Formula & Case & Theory & Remark & Reaction energy for separately adsorbed reactants and products [eV] \\
\hline
decomposition of SiH$_3$CH$_3$* to CH$_3$* + SiH$_3$* on C54-structured TiSi$_2$(111) with Si termination and a precoverage of 8.8 Si/nm² & 1.36 nm² cell & RPBE//rev-vdW-DF2 & not checked against measurements & -0.55 \\
the reaction Ir(EtCp)(cod)* → Ir(cyclo[C(CH2CH2)CHCHCHCH])(cod)* + H* on Ir(100) & cod: 1,5-cyclooctadiene & rev-vdW-DF2 & this method puts whole depositions too far uphill; an adsorbate's ring lies on the surface, and has nearly left its metal & -3.37 \\